DFT results

| Formula | Case | Theory | Remark | Result |
|---|---|---|---|---|
| substitutional P at a Si dangling-bond site back-bonded to three N atoms near the SiO2/Si3N4 interface | within non-crystalline Si3N4, 6.8 Å from interface no. 1 | HSE06 | one site in one model; not checked against measurements | passivation reaction energy (negative if exothermic) exchanging atoms with black P and Si (Fermi level at mid-gap of amorphous Si3N4) 1.98 eV |
| Si dangling bond (backed by two N and one O) with P in place of the Si near the interface of Si4O5N2 on Si(001) | within non-crystalline Si4O5N2, 4.1 Å from interface no. 1 | HSE06 | one site in one model; includes a wider rearrangement of the stack; not checked against measurements | passivation reaction energy (negative if exothermic) exchanging atoms with black P and Si (Fermi level at mid-gap of Si) 0.45 eV |
| a Si dangling bond (backed by two Si and one O) with P in place of the Si near the interface of HfO2 on Si(001) | 0.6 Å into the Si from interface 2, the lower (001) face of Si against HfO2 | HISS | one site in one model; not checked against measurements | passivation reaction energy (negative if exothermic) exchanging atoms with black P and Si (Fermi level at mid-gap of Si) -0.46 eV |
| Si dangling bond (backed by two Ge and one Si) with P in place of the Si near the interface of HfO2/SiO2 on Si0.75Ge0.25(001) strained to Si | in Si0.75Ge0.25, 0.6 Å from interface 4 (lower (001) face of Si0.75Ge0.25, against SiO2) | r²SCAN | one site in one model; not checked against measurements | passivation reaction energy (negative if exothermic) exchanging atoms with black P and Si (Fermi level at mid-gap of Si0.75Ge0.25) -1.41 eV |
| Si dangling bond (backed by two Si and one O) with P in place of the Si near the interface of SiO2 on Si(001) | located in Si, interface 1 at a distance of 1.3 Å | r²SCAN | one site in one model; not checked against measurements | passivation reaction energy (negative if exothermic) exchanging atoms with black P and Si (Fermi level at mid-gap of Si) -0.38 eV |
| three-coordinate P bonded to three C atoms in place of a dangling-bond Si near the boundary between SiO2 and the ±(0001) faces of 4H-SiC | interface 1 (SiO2 on the silicon face, (0001), of 4H-SiC), 0.8 Å into the 4H-SiC | r²SCAN | one site in one model; not checked against measurements | passivation reaction energy (negative if exothermic) exchanging atoms with black P and Si (Fermi level at mid-gap of 4H-SiC) -0.13 eV |